FeNi2B [Pnma]; r²SCAN+DMFT at 600 K with a fixed double counting, paramagnetic, with an assumed rate for phonons; electrical resistivity at 600 K from dynamical mean-field theory 119 μΩ cm; thermoelectric power calculated within DMFT at 600 K -4.4 μV/K
(010)-oriented HfTiN surface [#65]; r2SCAN meta-GGA; E_surf 2.5 J/m²
Mn2ZnN [#63]; r2SCAN meta-GGA; magnetic moment 0.0 μB/atom
PdTe5 [#10]; r2SCAN meta-GGA; cell volume per atom 30 Å³ per atom
AgIn3As2Se2 [#115]; HSE06 with spin-orbit coupling; energy gap E_g from HSE06 with spin-orbit interaction 0.40 eV; signed inversion gap at the HSE06 level (positive if normal, negative if inverted) 0.49 eV
Ca3Cu2Al7 [#166]; r2SCAN meta-GGA; plasma frequency anisotropy ω_p,mid/ω_p,max along the principal axes 1; fraction of incident solar radiation absorbed by a flat surface 35 %; daylight transmittance at a film thickness of 10 nm 21.4 %; plasmonic quality factor −ε_1/ε_2 at 555 nm 0.33; optical reflectivity at a wavelength of 555 nm 60 %; ΔR between polarizations at 555 nm 1 points
(11-24)-oriented MnCuGa surface [#194]; r2SCAN meta-GGA; work function Φ 4.3 eV
Ti3CBi [#63]; Meep, on r²SCAN+rVV10; wire-grid extinction ratio (ER) at λ = 193 nm 19.0 dB; WGP transmission T (λ = 193 nm) 33 %
AgAl3As2Se2 [#115]; HSE06 with spin-orbit coupling where it matters, at 300 K; HSE06 electron DOS mass 0.17 m₀
AlGeTe3 [R-3]; r²SCAN+D4; magnetic moment 0.0 μB/atom
CaGd4O7 [#12]; r2SCAN meta-GGA (remark: the magnetic order is undecided); magnetic moment 0.6 μB/atom
YbMg2Bi2 [#164]; r²SCAN+rVV10; cutoff MFP giving half of the total lattice thermal conductivity at room temperature by the BTE with the r2SCAN meta-GGA 23.2 nm; relative weight of four-phonon processes in the scattering of heat-conducting phonons at room temperature (r2SCAN Boltzmann transport) 23.6 %